DFT results

ordered Ba0.5Sr0.5ZrO3 in R3m, 10 GPa
functional: rigid-ion Morse (force field)
volume per atom: 13.9 Å³/atom